With r2SCAN, we obtain for CaO3Pt (No. 148) a shear elastic modulus of 51 GPa and a Young's modulus of 137 GPa.
With r2SCAN, we obtain for Be5MgN4 (No. 160) a shear elastic modulus of 139 GPa and a Young's modulus of 340 GPa.
With r2SCAN, we obtain for Ga2GeTe (I-42d) a shear elastic modulus of 33 GPa and a Young's modulus of 83 GPa.
With r2SCAN, we obtain for tetragonal ReSi2 a shear elastic modulus of 134 GPa and a Young's modulus of 340 GPa.
With r2SCAN, we obtain for B4CaLa2O12Th (No. 2) a shear elastic modulus of 49 GPa and a Young's modulus of 128 GPa.
Calculations on CrF3O3RbV (No. 11) with r²SCAN+U yield a shear elastic modulus of 30 GPa and a Young's modulus of 75 GPa.
With r²SCAN+rVV10, we obtain for tetragonal TlSe (I4/mcm) a shear elastic modulus of 15 GPa and a Young's modulus of 39 GPa.
Calculations on AsCoIrSb5 (No. 12) with r2SCAN yield a shear elastic modulus of 69 GPa and a Young's modulus of 170 GPa.
Calculations on CaCo4P4Pr (No. 123) with r2SCAN yield a shear elastic modulus of 75 GPa and a Young's modulus of 183 GPa.
Calculations on BaCo2MnO6 (No. 148) with r²SCAN+U yield a shear elastic modulus of 55 GPa and a Young's modulus of 142 GPa.
With r2SCAN, we obtain for IrOsW2 (No. 25) a shear elastic modulus of 166 GPa and a Young's modulus of 431 GPa.
Calculations on LuCu (Pm-3m) with r²SCAN+rVV10 yield a shear elastic modulus of 47 GPa and a Young's modulus of 120 GPa.